First-principles data

At the optB86b-vdW level, a stack of α-In2Se3 (fourfold side up), α-In2Se3 (fourfold side down) and α-In2Se3 (fourfold side down) (bottom to top) in AcBbA BcCaB CaAbC stacking (stacking sequence read from the bottom up, capital letters denote anions) (remark: not checked against measurements; rough, as the gap is nearly or fully closed) shows a mean on-site electrostatic potential of layer 2 with respect to that of layer 1 (layers labeled from the bottom) of 151.5 mV and a mean on-site electrostatic potential of layer 3 with respect to that of layer 2 (layers labeled from the bottom) of -805.7 mV.
According to PBE0-D3(BJ), the gas-phase reaction LaCl3(PMe3) → LaCl3 + PMe3 (remark: not checked against measurements) has a bond strength as the dissociation enthalpy at T = 298 K of 123.0 kJ/mol and a ΔrS(298 K, 1 bar) of 162 J/(mol K).